Ru(0001) (clean surface), reaction TiCl4 → TiCl3* + Cl*, 1.01 nm² cell, gas at 10 Pa by transition-state theory on rev-vdW-DF2//r2SCAN+rVV10 (remark: this method missed its lab check on sticking probabilities; a higher saddle may lie on the way; other bonds change too) -> Ea(from adsorbed state, 250 °C) in the Arrhenius rate law 0.19 eV, base-10 logarithm of the unimolecular rate constant from the adsorbed state in s⁻¹ at 250 °C 10.9, log10 of the rate constant of the reverse reaction in s⁻¹ at 250 °C 10.0, log10 of the forward rate per site in s⁻¹ at 250 °C, ignoring the reverse reaction 4.2